First-principles data

CH$_{3}$CH$_{2}$CH$_{2}$C* → CH$_{3}$CH$_{2}$CHC* + H* on Mo(110) by RPBE//rev-vdW-DF2 -> activation barrier from the adsorbed reactant 0.48 eV
Ni(CH$_{2}$CHCH$_{2}$)* → Ni(CH$_{2}$CHCH)* + H* on Al/Ni-terminated NiAl(110) by optB88-vdW//rev-vdW-DF2 (remark: the same calculation in rev-vdW-DF2 missed its lab check) -> activation barrier from the adsorbed reactant 1.39 eV